| Compound | Space group | Case | Functional | Result |
|---|---|---|---|---|
| Pt5Rh2Ru7 | P3m1 | +1.6% biaxial strain in the (10-10) plane | GGA-PBEsol | c 31.23 angstrom; theoretical density 15.69 g/cm^3; average nearest-neighbour interatomic distance 2.632 angstrom; minimum first-shell coordination distance d_min of Pt 2.700 angstrom; maximum first-shell Pt–neighbour separation r_max 2.921 angstrom; out-of-plane strain normal to (10-10) -1.207 % |
| MoRe2O9 | P4/mmm | -2% biaxial strain in the (100) plane | GGA-PBEsol | c 11.10 angstrom; theoretical density 6.543 g/cm^3; average nearest-neighbour interatomic distance 1.853 angstrom; minimum first-shell coordination distance d_min of Mo 1.848 angstrom; maximum first-shell Mo–neighbour separation r_max 1.893 angstrom; out-of-plane strain normal to (100) 0.360 % |
| HfN2W | P-6m2 | +2% biaxial strain in the (10-10) plane | DFT-LDA | c 5.920 angstrom; theoretical density 14.91 g/cm^3; average nearest-neighbour interatomic distance 2.176 angstrom; minimum first-shell coordination distance d_min of Hf 2.320 angstrom; maximum first-shell Hf–neighbour separation r_max 2.353 angstrom; out-of-plane strain normal to (10-10) -1.165 % |
| C2Co6MgTi | P4/mmm | -2% uniaxial strain along [100] | GGA-PBEsol | c 7.497 angstrom; theoretical density 7.354 g/cm^3; average nearest-neighbour interatomic distance 1.991 angstrom; minimum first-shell coordination distance d_min of Ti 2.529 angstrom; maximum first-shell Ti–neighbour separation r_max 2.603 angstrom; avg. transverse strain ε_T 0.491 % |